Calculations on monoclinic Sc4Y2SiS5 (No. 12) (wavelength: 555, thickness: 200) with GGA-PBEsol yield a b* value of -2, a metric chroma (C*) of 4, a total solar absorptance of a smooth, flat surface of 48 %, a light transmittance τv of a layer of thickness 200 nm under daylight illumination of 0.00 %, a width of the spectral range with hyperbolic behavior of 0.00 eV and a ΔR between polarizations at 555 nm of 2 points.